Calculated properties

Crystal	Space group	Theory	Shear modulus [GPa]	Young's modulus [GPa]
SbB3O6	C2	r²SCAN+rVV10	44	108